| crystal | symmetry | functional | volume per atom [Å³ per atom] |
|---|---|---|---|
| orthorhombic PdAgGa2 | Amm2 | r2SCAN meta-GGA | 16.3 |